First-principles data

With ωB97X-D3(BJ), we obtain for the post-reactive complex for NiCl$_{2}$ + Ga(CH$_{3}$)$_{3}$ → Ni(CH$_{3}$)Cl + Ga(CH$_{3}$)$_{2}$Cl (ligand exchange, gas phase) (triplet) a scissile Ni–Cl bond distance of 2.27 Å, a Ni-Cl MBO (bond broken on reaction) of 0.59, a scissile Ga–C bond distance of 4.57 Å, a Ga-C MBO (bond broken on reaction) of 0.00, a separation of the nickel and carbon atoms between which the reaction forms a bond of 1.93 Å and a Mayer bond order (MBO) of the Ni–C bond created during the reaction of 1.06.